DFT results

## Os2Al3-type Ru2Al3(110) + 1 adsorbed C atom per cell, surface area per cell: 155 Å²
r2SCAN results
mean Ru-C bond length between added atoms and the substrate: 1.84 Å

## hcp Ru(10-10) capped with a thin melt-quenched SiC layer, coverage 43 atoms/nm², average of 2 configurations, top two substrate layers 0.78 Å apart as cut, 92 Å² surface cell
r2SCAN results
remark: a learned potential made the layer
mean Ru-C bond length between added atoms and the substrate: 2.12 Å
mean Ru-Si bond length between added atoms and the substrate: 2.48 Å

## hcp Ru(11-20) with one adsorbed C atom per cell, 80 Å² surface cell
r2SCAN results
mean Ru-C bond length between added atoms and the substrate: 2.03 Å